r2SCAN-L predicts that Ge3 Pt1 Y1 [I4mm, No. 107] has a volume of 20 Å³/atom.
PET-MAD-S 1.6 (machine-learned potential) gives Al3 As1 N1 P1 [Imm2, No. 44] (at 5 GPa) a volume of 16 Å³/atom.